Calculated properties

Cu4Zn4AsP3 (space group P-43m), +3% biaxial strain in the (001) plane by PBEsol -> DOS near E_F (about ±0.4 eV) 0.112 states/eV per atom